Simulation summary

[HSE] Zr4Zn3Al [P4/mmm], (110) surface, 10.8 Å film: work function Φ = 3.92 eV